First-principles data

formula & system & method & remark & result \\
\hline
hexagonal ZnO (P63mc) with Bi substituting for 2.78% of the Zn atoms (1.2×10²¹ cm⁻³) & neutral dopants in a periodic supercell, undoped r2SCAN lattice parameters, without SOC & TASK on r2SCAN geometries & not checked against measurements & shift on doping of the lowest level into which the conduction band edge splits -2.351 eV; spectral weight of the lowest level into which the conduction band edge splits 15 %; shift on doping of the second-lowest level into which the conduction band edge splits 0.245 eV; spectral weight of the second-lowest level into which the conduction band edge splits 81 % \\
hexagonal AlN (P63mc) with O substituting for 2.78% of the N atoms (1.3×10²¹ cm⁻³) & neutral dopants in a periodic supercell, undoped r2SCAN lattice parameters, without SOC & TASK on r2SCAN geometries & not checked against measurements & shift on doping of the lowest level into which the conduction band edge splits -0.324 eV; spectral weight of the lowest level into which the conduction band edge splits 89 %; shift on doping of the second-lowest level into which the conduction band edge splits 0.998 eV; spectral weight of the second-lowest level into which the conduction band edge splits 10 % \\
rutile GeO2 (P42/mnm) with Ta on 4.17% of the Ge sites (1.5×10²¹ cm⁻³) & periodic array of neutral dopants, at the undoped r2SCAN lattice, no spin-orbit coupling & TASK on r2SCAN geometries & not checked against measurements & shift on doping of the lowest level into which the conduction band edge splits (majority spin) -0.013 eV; spectral weight of the lowest level into which the conduction band edge splits (majority spin) 7 %; shift on doping of the second-lowest level into which the conduction band edge splits (majority spin) 0.188 eV; spectral weight of the second-lowest level into which the conduction band edge splits (majority spin) 87 % \\
HfS2 (P-3m1) with P on 2.08% of the S sites (6.2×10²⁰ cm⁻³) & periodically doped bulk layered solid, neutral dopants, cell held at the pristine r2SCAN+rVV10 size and shape, no spin-orbit interaction & LAK on r2SCAN+rVV10 geometries & not checked against measurements & shift on doping of the lowest level into which the conduction band edge splits (minority spin) 0.000 eV; spectral weight of the lowest level into which the conduction band edge splits (minority spin) 86 %; shift on doping of the second-lowest level into which the conduction band edge splits (minority spin) 0.175 eV; spectral weight of the second-lowest level into which the conduction band edge splits (minority spin) 8 % \\
MgZnO$_2$ (Pmc2₁) containing 6.6×10²⁰ cm⁻³ Sn dopants on Zn sites (Sn occupancy of 3.12% of the Zn sites) & ordered alloy, neutral dopants in a periodic supercell, undoped r2SCAN lattice parameters, without SOC & LAK on r2SCAN geometries & not checked against measurements; the conduction band edge is ill-defined & shift on doping of the lowest level into which the conduction band edge splits -1.025 eV; spectral weight of the lowest level into which the conduction band edge splits 31 %; shift on doping of the second-lowest level into which the conduction band edge splits 0.336 eV; spectral weight of the second-lowest level into which the conduction band edge splits 68 % \\
N-doped ZnTe (F-43m, 5.6×10²⁰ cm⁻³, 3.12% of Te sites substituted) & periodically repeated neutral impurity, at the pure host's r2SCAN+rVV10 lattice constants, SOC not included & DFT (r2SCAN) & not checked against measurements & shift on doping of the lowest level into which the conduction band edge splits -0.458 eV; spectral weight of the lowest level into which the conduction band edge splits 58 %; shift on doping of the second-lowest level into which the conduction band edge splits 0.257 eV; spectral weight of the second-lowest level into which the conduction band edge splits 34 % \\
Ge-doped InSb (F-43m, 9.0×10²⁰ cm⁻³, 6.25% of In sites substituted) & periodically repeated neutral impurity, at the pure host's r2SCAN+rVV10 lattice constants, SOC not included & TASK on r2SCAN geometries & not checked against measurements & shift on doping of the lowest level into which the conduction band edge splits -0.382 eV; spectral weight of the lowest level into which the conduction band edge splits 85 %; shift on doping of the second-lowest level into which the conduction band edge splits 1.083 eV; spectral weight of the second-lowest level into which the conduction band edge splits 13 % \\
hexagonal ZnO (P63mc) in which Tl substitutes for 1.39% of the Zn (dopant concentration 5.9×10²⁰ cm⁻³) & neutral dopants in a periodic supercell, undoped r2SCAN lattice parameters, without SOC & DFT (r2SCAN) & not checked against measurements; its carriers are neither clearly free nor bound; the conduction band edge is ill-defined & shift on doping of the lowest level into which the conduction band edge splits (majority spin) -0.337 eV; spectral weight of the lowest level into which the conduction band edge splits (majority spin) 74 %; shift on doping of the second-lowest level into which the conduction band edge splits (majority spin) 0.699 eV; spectral weight of the second-lowest level into which the conduction band edge splits (majority spin) 25 % \\
P63mc 4H-SiC with 0.781% substitution of C by In (3.8×10²⁰ cm⁻³) & neutral dopants periodically arranged on hexagonal sites (4 Si neighbors, symmetry 3m), undoped lattice constants from r2SCAN, SOC omitted & TASK on r2SCAN geometries & not checked against measurements; another form is close in energy, and other methods may prefer it & shift on doping of the lowest level into which the conduction band edge splits (minority spin) -0.083 eV; spectral weight of the lowest level into which the conduction band edge splits (minority spin) 28 %; shift on doping of the second-lowest level into which the conduction band edge splits (minority spin) 0.031 eV; spectral weight of the second-lowest level into which the conduction band edge splits (minority spin) 66 % \\
N-doped InSb (F-43m, 9.0×10²⁰ cm⁻³, 6.25% of Sb sites substituted) & periodically repeated neutral impurity, at the pure host's r2SCAN+rVV10 lattice constants, SOC not included & LAK on r2SCAN geometries & not checked against measurements; the doped cell's gap is inverted; the doped cell is a semimetal & shift on doping of the lowest level into which the conduction band edge splits -0.825 eV; spectral weight of the lowest level into which the conduction band edge splits 66 %; shift on doping of the second-lowest level into which the conduction band edge splits 1.270 eV; spectral weight of the second-lowest level into which the conduction band edge splits 27 % \\
MgZnO$_2$ (Pmc2₁) containing 6.6×10²⁰ cm⁻³ Mo dopants on Zn sites (Mo occupancy of 3.12% of the Zn sites) & ordered alloy, periodic array of neutral dopants, at the undoped r2SCAN lattice, site symmetry 1, no spin-orbit coupling & DFT (r2SCAN) & not checked against measurements; another form is close in energy, and other methods may prefer it & shift on doping of the lowest level into which the conduction band edge splits (majority spin) -0.160 eV; spectral weight of the lowest level into which the conduction band edge splits (majority spin) 58 %; shift on doping of the second-lowest level into which the conduction band edge splits (majority spin) 0.152 eV; spectral weight of the second-lowest level into which the conduction band edge splits (majority spin) 39 % \\
hexagonal ZnO (P63mc) with Pb substituting for 6.25% of the Zn atoms (2.6×10²¹ cm⁻³) & neutral dopants in a periodic supercell, undoped r2SCAN lattice parameters, without SOC & DFT (r2SCAN) & not checked against measurements; the conduction band edge is ill-defined & shift on doping of the lowest level into which the conduction band edge splits -1.496 eV; spectral weight of the lowest level into which the conduction band edge splits 12 %; shift on doping of the second-lowest level into which the conduction band edge splits -1.237 eV; spectral weight of the second-lowest level into which the conduction band edge splits 33 %; shift on doping of the third-lowest level into which the conduction band edge splits 0.964 eV; spectral weight of the third-lowest level into which the conduction band edge splits 46 % \\
Al-doped ZnTe (F-43m, 5.6×10²⁰ cm⁻³, 3.12% of Zn sites substituted) & periodically repeated neutral impurity, at the pure host's r2SCAN+rVV10 lattice constants, SOC not included & LAK on r2SCAN geometries & not checked against measurements & shift on doping of the lowest level into which the conduction band edge splits -0.086 eV; spectral weight of the lowest level into which the conduction band edge splits 87 %; shift on doping of the second-lowest level into which the conduction band edge splits 0.131 eV; spectral weight of the second-lowest level into which the conduction band edge splits 12 % \\
Zr-doped 2H-MoTe$_2$ (P63/mmc) with 4.17% of Mo sites substituted (5.4×10²⁰ cm⁻³) & bulk layered crystal, periodic neutral dopants, undoped r2SCAN+rVV10 lattice, site symmetry mm2, no SOC & LAK on r2SCAN+rVV10 geometries & not checked against measurements; another form is close in energy, and other methods may prefer it & shift on doping of the lowest level into which the conduction band edge splits (majority spin) -0.274 eV; spectral weight of the lowest level into which the conduction band edge splits (majority spin) 12 %; shift on doping of the second-lowest level into which the conduction band edge splits (majority spin) -0.011 eV; spectral weight of the second-lowest level into which the conduction band edge splits (majority spin) 28 %; shift on doping of the third-lowest level into which the conduction band edge splits (majority spin) 0.052 eV; spectral weight of the third-lowest level into which the conduction band edge splits (majority spin) 49 % \\
Zn$_2$SnO$_4$ (P$_{4122}$):Ce_Sn 12.5%, 1.5×10²¹ cm⁻³ & neutral dopants in a periodic supercell, undoped r2SCAN lattice parameters, without SOC & TASK on r2SCAN geometries & not checked against measurements & shift on doping of the lowest level into which the conduction band edge splits 0.191 eV; spectral weight of the lowest level into which the conduction band edge splits 73 %; shift on doping of the second-lowest level into which the conduction band edge splits 0.371 eV; spectral weight of the second-lowest level into which the conduction band edge splits 16 % \\
Ge (Fd-3m) with V on 0.781% of the Ge sites (3.4×10²⁰ cm⁻³) & periodic array of neutral dopants, at the undoped r2SCAN lattice, no spin-orbit coupling, conduction band edge taken at L & DFT (r2SCAN) & not checked against measurements & shift on doping of the lowest level into which the conduction band edge splits (minority spin) 0.033 eV; spectral weight of the lowest level into which the conduction band edge splits (minority spin) 72 %; shift on doping of the second-lowest level into which the conduction band edge splits (minority spin) 0.126 eV; spectral weight of the second-lowest level into which the conduction band edge splits (minority spin) 16 % \\
MgZnO$_2$, Pmc2₁ phase, with 6.25% of Zn replaced by Sb (1.3 × 10^21 cm^-3) & ordered-alloy crystal, periodically repeated neutral dopant, fixed undoped r2SCAN cell, mirror-only (m) site, no spin–orbit coupling & DFT (r2SCAN) & not checked against measurements; another form is close in energy, and other methods may prefer it & shift on doping of the lowest level into which the conduction band edge splits -1.903 eV; spectral weight of the lowest level into which the conduction band edge splits 19 %; shift on doping of the second-lowest level into which the conduction band edge splits 0.341 eV; spectral weight of the second-lowest level into which the conduction band edge splits 75 % \\
MgZnO$_2$, Pmc2₁ phase, with 6.25% of Zn replaced by Hf (1.3 × 10^21 cm^-3) & ordered alloy, neutral dopants in a periodic supercell, undoped r2SCAN lattice parameters, without SOC & HSE06 on r2SCAN geometries & not checked against measurements; the conduction band edge is ill-defined & shift on doping of the lowest level into which the conduction band edge splits -0.795 eV; spectral weight of the lowest level into which the conduction band edge splits 59 %; shift on doping of the second-lowest level into which the conduction band edge splits 0.897 eV; spectral weight of the second-lowest level into which the conduction band edge splits 37 % \\
β-phase Ga$_2$O$_3$ (C2/m) at a doping level of 1.6×10²¹ cm⁻³ (Re substituting for 4.17% of the Ga atoms) & uncharged dopants in a regular array, each next to 6 oxygen atoms, r2SCAN lattice as before doping, mirror-only site symmetry, SOC ignored & HSE06 on r2SCAN geometries & not checked against measurements & shift on doping of the lowest level into which the conduction band edge splits (minority spin) -0.214 eV; spectral weight of the lowest level into which the conduction band edge splits (minority spin) 13 %; shift on doping of the second-lowest level into which the conduction band edge splits (minority spin) 0.147 eV; spectral weight of the second-lowest level into which the conduction band edge splits (minority spin) 85 % \\
Cl-doped 2H-MoS$_2$ (P63/mmc, 6.25% of S sites substituted, 2.3×10²¹ cm⁻³) & bulk vdW solid, neutral dopant array, undoped-host lattice parameters from r2SCAN+rVV10, site point group 3m, SOC off & r2SCAN on r2SCAN+rVV10 geometries & not checked against measurements; another form is close in energy, and other methods may prefer it; its carriers are neither clearly free nor bound & shift on doping of the lowest level into which the conduction band edge splits (majority spin) -0.541 eV; spectral weight of the lowest level into which the conduction band edge splits (majority spin) 16 %; shift on doping of the second-lowest level into which the conduction band edge splits (majority spin) -0.197 eV; spectral weight of the second-lowest level into which the conduction band edge splits (majority spin) 33 %; shift on doping of the third-lowest level into which the conduction band edge splits (majority spin) -0.095 eV; spectral weight of the third-lowest level into which the conduction band edge splits (majority spin) 25 % \\
P63mc 4H-SiC with 1.56% substitution of Si by O (7.6×10²⁰ cm⁻³) & neutral periodic dopants at a hexagonal site (4 C neighbours), undoped r2SCAN lattice, m site symmetry, no spin-orbit & TASK on r2SCAN geometries & not checked against measurements; another form is close in energy, and other methods may prefer it & shift on doping of the lowest level into which the conduction band edge splits (minority spin) -0.002 eV; spectral weight of the lowest level into which the conduction band edge splits (minority spin) 28 %; shift on doping of the second-lowest level into which the conduction band edge splits (minority spin) 0.092 eV; spectral weight of the second-lowest level into which the conduction band edge splits (minority spin) 56 %; shift on doping of the third-lowest level into which the conduction band edge splits (minority spin) 0.405 eV; spectral weight of the third-lowest level into which the conduction band edge splits (minority spin) 7 % \\
Cd-doped GaSb (F-43m, 5.5×10²⁰ cm⁻³, 3.12% of Ga sites substituted) & periodically repeated neutral impurity, at the pure host's r2SCAN+rVV10 lattice constants, SOC not included & LAK on r2SCAN geometries & not checked against measurements & shift on doping of the lowest level into which the conduction band edge splits 0.031 eV; spectral weight of the lowest level into which the conduction band edge splits 84 %; shift on doping of the second-lowest level into which the conduction band edge splits 0.286 eV; spectral weight of the second-lowest level into which the conduction band edge splits 9 % \\
Te-doped AlP (F-43m, 3.8×10²⁰ cm⁻³, 1.56% of P sites substituted) & neutral dopants in a periodic supercell, undoped r2SCAN lattice parameters, without SOC & DFT (r2SCAN) & not checked against measurements & shift on doping of the lowest level into which the conduction band edge splits -0.116 eV; spectral weight of the lowest level into which the conduction band edge splits 33 %; shift on doping of the second-lowest level into which the conduction band edge splits 0.007 eV; spectral weight of the second-lowest level into which the conduction band edge splits 67 % \\
hexagonal ZnO (P63mc) with Re substituting for 2.78% of the Zn atoms (1.2×10²¹ cm⁻³) & dopants neutral and periodically arranged, cell fixed at undoped r2SCAN, Wyckoff site symmetry 1, no SOC & TASK on r2SCAN geometries & not checked against measurements; another form is close in energy, and other methods may prefer it; the conduction band edge is ill-defined & shift on doping of the lowest level into which the conduction band edge splits (minority spin) -0.821 eV; spectral weight of the lowest level into which the conduction band edge splits (minority spin) 37 %; shift on doping of the second-lowest level into which the conduction band edge splits (minority spin) 0.460 eV; spectral weight of the second-lowest level into which the conduction band edge splits (minority spin) 57 % \\